First-principles data

amorphous In-Ga-Zn oxide (In:Ga:Zn = 3:1:1), In atom (bonded to 6 O; 3.55 Å from the defect) at an O vacancy (charge +2; the missing O was bonded to 2 In and 1 Ga; nearest metals Ga at 1.8 Å, In at 2.0 Å, In at 2.5 Å, In at 3.4 Å and Zn at 3.5 Å) by r2SCAN meta-GGA (remark: not checked against measurements; a learned potential made the glass; includes a lasting rearrangement of the glass; without the cell's charged background, about 0.2 eV higher per unit of positive charge; with the core hole its sign may differ) -> initial-state In 1s binding-energy shift (relative to its element's mean in the defect-free film) 0.06 eV, initial-state In 1s binding-energy shift (relative to the same atom without the defect) 0.39 eV
amorphous In-Ga-Zn oxide (In:Ga:Zn = 4:1:1), In atom (bonded to 4 O and 1 H; to 5 O without the defect; 1.83 Å from the defect) at an O vacancy with one H 2.9 Å away (charge -1; as H on metal; the missing O was bonded to 3 In and 1 Zn; the metals nearest to the vacant site are In at 1.9 Å, In at 2.1 Å, Zn at 2.2 Å, In at 2.2 Å and In at 3.6 Å) by r2SCAN meta-GGA (remark: not checked against measurements; a learned potential made the glass; it may ionize in a larger cell; metals trap two of the electrons, and in HSE06 such forms are almost never as stable as charge +1; without the cell's charged background, about 0.2 eV higher per unit of positive charge; with the core hole its sign may differ) -> initial-state In 1s binding-energy shift (relative to its element's mean in the defect-free film) 0.33 eV, initial-state In 1s binding-energy shift (relative to the same atom without the defect) -0.30 eV
In-Ga-Zn oxide (amorphous, 2:3:1 metal atomic ratio), In atom (bonded to 5 O; 3.14 Å from the defect) at an O vacancy holding two H (charge 0; as two H on metals; the missing O was bonded to 2 In and 1 Ga; nearest metals Ga at 1.8 Å, In at 2.1 Å, In at 2.5 Å, Ga at 3.0 Å and Zn at 3.0 Å) by r2SCAN meta-GGA (remark: not checked against measurements; a learned potential made the glass; with the core hole its sign may differ) -> initial-state In 1s binding-energy shift (relative to its element's mean in the defect-free film) 0.02 eV, initial-state In 1s binding-energy shift (relative to the same atom without the defect) -0.16 eV
amorphous InZnO_x (In/Zn = 2/1), In atom (bonded to 6 O; 2.71 Å from the defect) at two interstitial H from a split H2 (charge 0; as one H on metal and a hydroxyl; the metals nearest to either H are Zn at 1.6 Å, Zn at 2.4 Å, In at 2.5 Å, Zn at 2.6 Å and In at 2.7 Å) by r2SCAN meta-GGA (remark: not checked against measurements; a learned potential made the glass; with the core hole its sign may differ) -> initial-state In 1s binding-energy shift (relative to its element's mean in the defect-free film) -0.10 eV, initial-state In 1s binding-energy shift (relative to the same atom without the defect) 0.18 eV
amorphous InZnO_x (In/Zn = 5/1), In atom (neighbours O at 2.11, 2.14, 2.15, 2.23, 2.30 and 2.40 Å; nearest metal In at 3.21 Å), defect-free, melt-quenched sample 5 by r2SCAN meta-GGA (remark: not checked against measurements; a learned potential made the glass) -> initial-state In 1s binding-energy shift (relative to its element's mean in the defect-free film) -0.01 eV
amorphous In-Ga-Zn oxide (In:Ga:Zn = 5:1:3), In atom (bonded to 5 O and 1 H; to 6 O without the defect; 2.03 Å from the defect) at an O vacancy holding one H (charge +1; as H on metal; the missing O was bonded to 2 In and 2 Zn; nearest metals Zn at 1.8 Å, In at 2.2 Å, In at 2.2 Å, Zn at 2.9 Å and Zn at 3.5 Å) by r2SCAN meta-GGA (remark: not checked against measurements; a learned potential made the glass; without the cell's charged background, about 0.2 eV higher per unit of positive charge; with the core hole its sign may differ) -> initial-state In 1s binding-energy shift (relative to its element's mean in the defect-free film) 0.50 eV, initial-state In 1s binding-energy shift (relative to the same atom without the defect) 0.26 eV
In-Ga-Zn oxide (amorphous, 3:1:2 metal atomic ratio), In atom (bonded to 6 O; 3.86 Å from the defect) at an O vacancy holding one H (charge +1; as H on metal; the missing O was bonded to 1 In and 2 Zn; nearest metals Zn at 1.9 Å, Zn at 2.0 Å, In at 2.1 Å, In at 3.3 Å and Ga at 3.4 Å) by r2SCAN meta-GGA (remark: not checked against measurements; a learned potential made the glass; without the cell's charged background, about 0.2 eV higher per unit of positive charge; with the core hole its sign may differ) -> initial-state In 1s binding-energy shift (relative to its element's mean in the defect-free film) -0.22 eV, initial-state In 1s binding-energy shift (relative to the same atom without the defect) 0.02 eV
amorphous InZnO_x (In/Zn = 1/5), In atom (bonded to 5 O; to 6 O without the defect; 2.50 Å from the defect) at an O vacancy holding one H (charge +1; as H on metal; the missing O was bonded to 2 In and 1 Zn; nearest metals Zn at 2.0 Å, In at 2.1 Å, In at 2.5 Å, Zn at 2.8 Å and Zn at 3.2 Å) by r2SCAN meta-GGA (remark: not checked against measurements; a learned potential made the glass; without the cell's charged background, about 0.2 eV higher per unit of positive charge; with the core hole its sign may differ) -> initial-state In 1s binding-energy shift (relative to its element's mean in the defect-free film) 0.06 eV, initial-state In 1s binding-energy shift (relative to the same atom without the defect) 0.46 eV
amorphous InZnO_x (In/Zn = 1/2), In atom (bonded to 7 O; to 6 O without the defect; 2.68 Å from the defect) at interstitial H (charge -1; as a hydroxyl; nearest metals Zn at 2.2 Å, Zn at 2.4 Å, Zn at 2.5 Å, In at 2.7 Å and In at 2.7 Å) by r2SCAN meta-GGA (remark: not checked against measurements; a learned potential made the glass; metals trap two of the electrons, and in HSE06 such forms are almost never as stable as charge +1; includes a lasting rearrangement of the glass; without the cell's charged background, about 0.2 eV higher per unit of positive charge; with the core hole its sign may differ) -> initial-state In 1s binding-energy shift (relative to its element's mean in the defect-free film) 0.06 eV, initial-state In 1s binding-energy shift (relative to the same atom without the defect) 0.31 eV
a-InGaZnO4 at a low density of 4.75 g/cm³, In atom (bonded to 5 O; 2.79 Å from the defect) at two interstitial H from a split H2 (charge 0; as one H on metal and a hydroxyl; the metals nearest to either H are In at 1.7 Å, Zn at 2.4 Å, Zn at 2.4 Å, In at 2.8 Å and Zn at 3.4 Å) by r2SCAN meta-GGA (remark: not checked against measurements; a learned potential made the glass; the structure isn't a minimum in HSE06; with the core hole its sign may differ) -> initial-state In 1s binding-energy shift (relative to its element's mean in the defect-free film) 0.26 eV, initial-state In 1s binding-energy shift (relative to the same atom without the defect) 0.52 eV
amorphous InGaO_x (In/Ga = 3/1), In atom (bonded to 5 O; to 4 O without the defect; 3.83 Å from the defect) at an O vacancy holding one H (charge +1; as H on metal; the missing O was bonded to 2 In and 2 Ga; nearest metals Ga at 1.9 Å, In at 2.3 Å, Ga at 2.4 Å, In at 2.5 Å and Ga at 3.4 Å) by r2SCAN meta-GGA (remark: not checked against measurements; a learned potential made the glass; the structure isn't a minimum in HSE06; includes a lasting rearrangement of the glass; without the cell's charged background, about 0.2 eV higher per unit of positive charge; with the core hole its sign may differ) -> initial-state In 1s binding-energy shift (relative to its element's mean in the defect-free film) 0.50 eV, initial-state In 1s binding-energy shift (relative to the same atom without the defect) 0.25 eV
amorphous InGaO_x (In/Ga = 1/1), In atom (with a share of the trapped electrons; neighbours O at 2.11, 2.16, 2.19 and 2.44 Å; nearest metal Ga at 2.57 Å; 1.87 Å from the defect) at an O vacancy with one H 2.4 Å away (charge -1; as H on metal; the missing O was bonded to 1 In and 2 Ga; the metals nearest to the vacant site are Ga at 1.3 Å, In at 1.9 Å, Ga at 2.2 Å, Ga at 3.6 Å and In at 3.6 Å) by r2SCAN meta-GGA (remark: not checked against measurements; a learned potential made the glass; metals trap two of the electrons, and in HSE06 such forms are almost never as stable as charge +1; without the cell's charged background, about 0.2 eV higher per unit of positive charge; with the core hole its sign may differ) -> initial-state In 1s binding-energy shift (relative to its element's mean in the defect-free film) -0.10 eV, initial-state In 1s binding-energy shift (relative to the same atom without the defect) 0.32 eV